* Ta5As4 (I4/m), neutral Ta vacancy (12-fold site), 27-atom cell: PBEsol average outward breathing displacement of the defect's nearest neighbours -0.041 Å, maximum displacement of a host atom from its unrelaxed position 0.059 Å
* monoclinic GeSi₁₁ (No. 8), neutral missing Si atom (v_Si) (site 9 of 11), 36-site supercell: r²SCAN average outward breathing displacement of the defect's nearest neighbours -0.104 Å, maximum displacement of a host atom from its unrelaxed position 0.226 Å
* W2Se3Te (P3m1), neutral Te-on-W antisite (next to 3 Se and 3 Te), 24-atom cell: rev-vdW-DF2 average outward breathing displacement of the defect's nearest neighbours 0.241 Å, maximum displacement of a host atom from its unrelaxed position 0.528 Å
* trigonal ordered In₀.₅Ga₀.₅S₀.₇₅Se₀.₂₅ (No. 156), neutral Ga-on-In antisite defect (Ga_In) (next to 1 In and 3 Se), 32-atom simulation cell, +1.5% equibiaxial strain parallel to (0001): PBE+D3(BJ) average outward breathing displacement of the defect's nearest neighbours -0.130 Å, maximum displacement of a host atom from its unrelaxed position 0.195 Å
* K4Li2AsP (Amm2), neutral Li vacancy, under -3% of biaxial strain in the (001) plane (on the ordered crystal's own axes), 32-atom cell: PBE average outward breathing displacement of the defect's nearest neighbours 0.195 Å, maximum displacement of a host atom from its unrelaxed position 0.237 Å
* C14 Al₂Hf, neutral missing Hf atom (v_Hf), 36-site supercell: r²SCAN average outward breathing displacement of the defect's nearest neighbours 0.013 Å, maximum displacement of a host atom from its unrelaxed position 0.073 Å
* monoclinic CrNaO₂ (No. 12), neutral missing Na atom (v_Na), 32-site supercell: PBEsol average outward breathing displacement of the defect's nearest neighbours 0.046 Å, maximum displacement of a host atom from its unrelaxed position 0.126 Å
* tetragonal IrO₂ (No. 136), neutral missing Ir atom (v_Ir), 24-site supercell: r²SCAN average outward breathing displacement of the defect's nearest neighbours 0.111 Å, maximum displacement of a host atom from its unrelaxed position 0.152 Å
* tetragonal RhZr₂ (No. 140), neutral Zr-on-Rh antisite defect (Zr_Rh), 24-site supercell: r²SCAN average outward breathing displacement of the defect's nearest neighbours 0.096 Å, maximum displacement of a host atom from its unrelaxed position 0.104 Å
* rhombohedral Ti₂CN (No. 166), neutral missing N atom (v_N), 28-site supercell: LDA average outward breathing displacement of the defect's nearest neighbours 0.080 Å, maximum displacement of a host atom from its unrelaxed position 0.083 Å
* hexagonal NbSiC₂ (No. 186), neutral missing Si atom (v_Si), 32-site supercell: PBE average outward breathing displacement of the defect's nearest neighbours 0.206 Å, maximum displacement of a host atom from its unrelaxed position 0.261 Å
* rhombohedral Fe₂MnGe (No. 166), neutral Ge-on-Mn antisite defect (Ge_Mn), 32-site supercell: PBE (remark: doubtful) average outward breathing displacement of the defect's nearest neighbours -0.033 Å, maximum displacement of a host atom from its unrelaxed position 0.068 Å
* Ga4P3N (P-43m), neutral Ga-on-P antisite, 32-atom cell: PBE average outward breathing displacement of the defect's nearest neighbours 0.068 Å, maximum displacement of a host atom from its unrelaxed position 0.213 Å
* rhombohedral ordered Sn₀.₂₅Ge₀.₁₂₅Si₀.₆₂₅ (No. 160), neutral missing Si atom (v_Si) (next to 4 Sn), 32-site supercell: PBEsol average outward breathing displacement of the defect's nearest neighbours -0.325 Å, maximum displacement of a host atom from its unrelaxed position 0.422 Å
* hexagonal WNbS₂Se₂ (No. 187), neutral missing S atom (v_S), 24-site supercell: r²SCAN+D3(BJ) average outward breathing displacement of the defect's nearest neighbours 0.158 Å, maximum displacement of a host atom from its unrelaxed position 0.397 Å
* rhombohedral ordered Mg₀.₆Zn₀.₄O (No. 166), neutral Zn-on-Mg antisite defect (Zn_Mg) (site 1 of 2), 40-site supercell: PBEsol average outward breathing displacement of the defect's nearest neighbours 0.025 Å, maximum displacement of a host atom from its unrelaxed position 0.027 Å
* triclinic Mg₂Li₃ (No. 2), neutral Li-on-Mg antisite defect (Li_Mg), 35-site supercell: PBE average outward breathing displacement of the defect's nearest neighbours -0.015 Å, maximum displacement of a host atom from its unrelaxed position 0.085 Å
* trigonal SnNbS₄ (No. 156), neutral missing Nb atom (v_Nb), 24-site supercell: r²SCAN+D3(BJ) average outward breathing displacement of the defect's nearest neighbours -0.027 Å, maximum displacement of a host atom from its unrelaxed position 0.506 Å
* cubic ordered Ba₀.₅Sr₀.₅Zr₀.₅Ti₀.₅O₃ (No. 216), neutral Zr-on-Ba antisite defect (Zr_Ba), 40-site supercell: r²SCAN average outward breathing displacement of the defect's nearest neighbours -0.106 Å, maximum displacement of a host atom from its unrelaxed position 0.106 Å
* rhombohedral ordered In₀.₅GaAl₀.₅O₃ (No. 146), neutral In-on-Al antisite defect (In_Al), 40-site supercell: r²SCAN average outward breathing displacement of the defect's nearest neighbours 0.170 Å, maximum displacement of a host atom from its unrelaxed position 0.229 Å
* 2H-CuScO₂, neutral missing Cu atom (v_Cu), 32-site supercell: PBE average outward breathing displacement of the defect's nearest neighbours 0.102 Å, maximum displacement of a host atom from its unrelaxed position 0.102 Å
* TiSe (P63/mmc), neutral Se vacancy, 36-atom cell: PBEsol average outward breathing displacement of the defect's nearest neighbours 0.044 Å, maximum displacement of a host atom from its unrelaxed position 0.049 Å
* cubic AlAgRhRu (No. 216), neutral missing Ru atom (v_Ru), 32-site supercell: r²SCAN average outward breathing displacement of the defect's nearest neighbours -0.105 Å, maximum displacement of a host atom from its unrelaxed position 0.265 Å
* tetragonal CuZrSiAs (No. 129), neutral missing As atom (v_As), 32-site supercell: PBE average outward breathing displacement of the defect's nearest neighbours -0.052 Å, maximum displacement of a host atom from its unrelaxed position 0.140 Å
* Cd5Hg2ZnSe8 (P1), neutral Cd vacancy (site 2 of 5), 32-atom cell: r²SCAN average outward breathing displacement of the defect's nearest neighbours -0.189 Å, maximum displacement of a host atom from its unrelaxed position 0.218 Å
* pyrite-type PtSb₂, neutral missing Pt atom (v_Pt), 24-site supercell: r²SCAN average outward breathing displacement of the defect's nearest neighbours -0.087 Å, maximum displacement of a host atom from its unrelaxed position 0.117 Å
* rhombohedral AlScY₂O₆ (No. 146), neutral missing Y atom (v_Y) (site 2 of 2), 40-site supercell: r²SCAN average outward breathing displacement of the defect's nearest neighbours 0.247 Å, maximum displacement of a host atom from its unrelaxed position 0.346 Å
* Mn3SeTe2 (P-3m1), neutral Mn vacancy (next to 3 Se and 3 Te), 24-atom cell: PBEsol average outward breathing displacement of the defect's nearest neighbours 0.030 Å, maximum displacement of a host atom from its unrelaxed position 0.066 Å
* trigonal Al₂InP₃ (No. 156), neutral missing Al atom (v_Al) (site 2 of 2), 24-site supercell: PBEsol (remark: doubtful) average outward breathing displacement of the defect's nearest neighbours -0.061 Å
* cubic perovskite Rh₃ScB, neutral Sc-on-Rh antisite defect (Sc_Rh), 40-site supercell: PBE average outward breathing displacement of the defect's nearest neighbours 0.133 Å, maximum displacement of a host atom from its unrelaxed position 0.161 Å
* tetragonal ordered KTa₀.₅Nb₀.₅O₃ (No. 123), neutral missing O atom (v_O) (next to 1 Nb and 1 Ta), 30-site supercell: PBEsol (remark: doubtful: the cell, or its vacuum, may be too small for this result) average outward breathing displacement of the defect's nearest neighbours 0.074 Å, maximum displacement of a host atom from its unrelaxed position 0.100 Å
* GeSi5 (P3m1), neutral Si vacancy (site 3 of 5), 24-atom cell: PBE average outward breathing displacement of the defect's nearest neighbours 0.406 Å, maximum displacement of a host atom from its unrelaxed position 0.692 Å